With HSE06, we obtain for a beryllium dopant on a gallium site next to a vacant oxygen site in beta-gallia (charge 0, spin 1/2, on the Ga site with 4 O at a mean 1.84 Å and the O site with 3 Ga at a mean 1.91 Å, about Cs symmetry, nucleus: Be with 3 O at 1.56 to 1.59 Å, part of the defect, 3.9 Å from the atom with the most spin) (remark: this charge is never the stable one) a smallest-magnitude principal ⁹Be hyperfine value of 0.17 MHz, a ⁹Be hyperfine eigenvalue with the intermediate magnitude of 0.22 MHz and a largest-magnitude principal ⁹Be hyperfine value of -0.73 MHz.